formula  symmetry  functional  linear thermal expansivity α averaged over 300–1000 K with a machine-learned force field [×10⁻⁶ K⁻¹]  thermal pressure coefficient at 300 K from a machine-learning potential [MPa/K]  lattice thermal expansion coefficient (1/a)(da/dT) at 300 K with an ML potential [×10⁻⁶ K⁻¹]  linear thermal expansion coefficient along the b axis at 300 K from a machine-learned potential [×10⁻⁶ K⁻¹]  MLIP-predicted c-axis CTE at 300 K [×10⁻⁶ K⁻¹]
molybdenum nickel aluminum boride Mo4Ni3Al5B4  Pmmm, #47  a learned potential, quasi-harmonic to first order, on a structure that the potential relaxed and DFT didn't  10.0  5.36  7.9  9.0  9.7